DFT results

As measured, unstrained Cu2MnSn (Heusler, Fm-3m) has an ordered moment of 4.1 μB (for Mn).
Q: What does optB88-vdW give for Cu₂MnSn (space group Cmcm, orthorhombic) ((100) in-plane biaxial strain of -2.25%, no out-of-plane cell relaxation)?
A: The density of states within about 0.2 eV of the Fermi level is 0.508 states/eV per atom, the spin polarisation near the Fermi level is -24.71 % and the largest spin moment on one atom is 3.270 μB.

Task: estimate the DFT-r2SCAN result for Ba₂Cu₃As₂O₂ (space group I4/mmm, tetragonal) (remark: doubtful).
Answer: density of states within about 0.2 eV of the Fermi level 0.450 states/eV per atom

Task: estimate the PET-OMat-S (machine-learned potential) result for MnFeAgGe (space group F4̄3m, cubic).
Answer: volume 14.5 Å³ per atom

Task: estimate the DFT-PBE result for InSc3N4 (space group Pmm2) (+2% biaxial strain in the (001) plane).
Answer: electron effective mass 0.37 electron masses

Q: What does DFT-HSE06 give for Sc3AlN4 (space group Pm) (-2% biaxial strain in the (010) plane)?
A: The computed smallest direct gap is 2.693 eV.

Q: What does MACE-MPA-0 (machine-learned potential) give for Sc2Al3B3N8 (space group Pm)?
A: The volume is 9.5 Å³ per atom.

Task: estimate the PBE+U result for NaGdCu₂F₈ (space group I422, tetragonal).
Answer: largest spin moment on one atom 6.850 μB

Task: estimate the WC result for double perovskite Ba₂MgOsO₆ (3 GPa).
Answer: computed band gap 0.00 eV